crystal & symmetry & system & theory & remark & result \\
\hline
layered perovskite distrontium ruthenate(100) & - & 3.8-Å-thick slab & HSE & doubtful: it includes the strain energy of another functional's geometry & surface energy 0.84 J/m^2 \\
BiCl6CsPb(11-20) & P312 & 3.7-Å-thick slab & HSE & - & electron affinity 3.37 eV \\